First-principles data

calcium ferrite-type MgAl2O4 (Pnma), O vacancy, site 4c at 0.09 0.25 0.57, in the growth that favours it most
functional: r2SCAN with HSE06 band edges
remark: further charges may be stable
formation energy with Fermi level at valence band top (charge +2): -6.92 eV
formation energy with Fermi level at valence band top (charge +1): -2.68 eV
formation energy with Fermi level at valence band top (charge 0): 1.79 eV